Computed values

F-covered α-cristobalite SiO₂(101) (4.9 F atoms/nm²), one impact of a neutral 50 eV Ar atom, normal incidence, aimed 0.1 Å from the highest Si atom, on a line passing 0.72 Å from an F 1.3 Å above the top and 0.10 Å from an Si 0.1 Å below the top, slab at 0 K | r2SCAN+rVV10 on r2SCAN geometries (remark: not checked against measurements; one trajectory, not a mean) | lasting energy change (of the relaxed slab and whatever left it, at rest, over the untouched slab and the free projectile) 4.31 eV
bare Si(100)-p(2×2) surface with asymmetric dimers, one impact of a neutral 15 eV Ar atom, normal incidence, impact line 1.79 Å from a top Si atom and 0.84 Å from another Si atom 1.4 Å below the top, slab at 0 K | PBEsol on r2SCAN geometries (remark: not checked against measurements; one trajectory, not a mean; too near zero to tell its sign) | lasting energy change (of the relaxed slab and whatever left it, at rest, over the untouched slab and the free projectile) 0.10 eV
pristine Si₀.₅Ge₀.₅(100) in the p(2×2) asymmetric-dimer configuration, one impact of a neutral 35 eV Ar atom, normal incidence, impact line 0.80 Å from a top Ge atom and 1.81 Å from another Ge atom 1.5 Å below the top, slab at 0 K | PBEsol on r2SCAN geometries (remark: not checked against measurements; not converged with the k-mesh; one trajectory, not a mean) | lasting energy change (of the relaxed slab and whatever left it, at rest, over the untouched slab and the free projectile) 2.87 eV